Simulation summary

Calculations on cubic Cu₃SO₄F (space group P4̄3m, #215) with DFT-r2SCAN yield a theoretical bandgap of 0.00 eV.
With r2SCAN+rVV10, we obtain for triclinic C₅₂H₄₆Se₄ (space group P1̄, #2) a theoretical bandgap of 1.98 eV.
Calculations on rhombohedral VS₂H (space group R3m, #160) with DD-RSH-CAM yield a theoretical bandgap of 1.51 eV.
With DFT-PBEsol, we obtain for RhNiCu3Al5 (space group P4mm) (-2% biaxial strain in the (100) plane) a theoretical bandgap of 0.00 eV.
Calculations on tetragonal GeO₂ (space group I4₁/amd, #141) with DFT-HSE06 yield a theoretical bandgap of 4.56 eV. Experimentally, GeO2 (rutile, P42/mnm) has a band gap of 4.68 eV.
Calculations on tetragonal AlNi₁₂P₃ (space group P4/mmm, #123) (under biaxial strain of +1.6% in the (100) plane) with r2SCAN+rVV10 yield a theoretical bandgap of 0.00 eV.
Calculations on ScNiLiAl (space group F-43m) with DFT-HSE06 yield a theoretical bandgap of 0.00 eV.
With DFT (LDA), we obtain for MnCdZn2 (space group I4/mmm) a theoretical bandgap of 0.00 eV.